Computed values

amorphous SiO₂ surface with OH at an areal density of 4.1 nm⁻², N atom (in C4H12N, which has no bond to the surface; bonded to 3 H and C; donating 2 H bonds to O) of reacted tBuNH2 (turned into C4H12N (with H from the slab, with no bond to the surface)), adsorbate coverage of 0.69 per nm² by PBEsol ΔSCF on r2SCAN+rVV10 geometries (remark: not checked against measurements; one small patch, and a learned potential made the glass; the surface is metastable, as it has a lower form; other products may be lower) → core-level N 1s binding-energy shift (relative to N bonded to 2 H and C in gaseous tBuNH2) 2.60 eV
β-silicon nitride, platinum interstitial (Ptᵢ), charge -2, atom: N with 3 Si at 1.71 to 1.77 Å, 3.0 Å from the defect by HSE06 ΔSCF on r2SCAN geometries (remark: such values missed their lab check) → N 1s core-level shift relative to the same site in the perfect crystal -1.31 eV, N 1s core-level binding energy shift relative to the average over N sites in the perfect crystal -1.21 eV